DFT results

Cr5MnRh6 intermetallic (space group Cmmm) by DFT-r2SCAN (remark: not the ground state) → total magnetic moment per atom 1.24 μ_B/atom
TiSn3S7Se (space group R3m), neutral vacancy on the sulfur sublattice (V(S)) (site 3 of 3), 24-atom supercell, referenced to the pure elements by SCAN+rVV10 (remark: doubtful: it includes the strain energy of another functional's geometry) → formation energy 1.51 eV
TiNbVIr intermetallic, (110)-cut slab, ca. 13 Å thick, outermost iridium exchanged for cobalt by DFT-PBEsol → calculated E_g 0.00 eV
ordered Si0.25Ge0.75S2 (space group I-42m) by rev-vdW-DF2 → CBM effective mass 0.28 m₀
NbSeI (space group F-43m) by HSE03+SOC (remark: doubtful: the cell's symmetry or starting geometry may have kept it from a lower structure) → calculated E_g 0.00 eV
YMnPt6 intermetallic (space group P4/mmm), substitutional copper on the platinum site (Cu(Pt)) (next to 4 Mn and 8 Pt), substituted fraction x = 1/24 by DFT-PBEsol → electronic DOS in a window of about ±0.4 eV centered on the Fermi energy 0.740 states/eV per atom, spin polarization near the Fermi level 18.84 %, highest spin magnetic moment among all atomic sites 3.805 Bohr magnetons
ordered Cd0.125Zn0.875S (space group Pm), substitutional aluminum on the zinc site (Al(Zn)) (site 4 of 7), substituted fraction x = 1/14 by DFT-r2SCAN → lattice constant a 6.715 Å, b lattice parameter 3.855 Å, lattice constant c 12.63 Å, mean distance between the dopant and its 4 nearest neighbours 2.296 Å, ΔV/V (per-atom volumes) 0.880 %
Co4Pd2Ni intermetallic (space group R3m) by DFT-r2SCAN → total magnetic moment per atom 1.28 μ_B/atom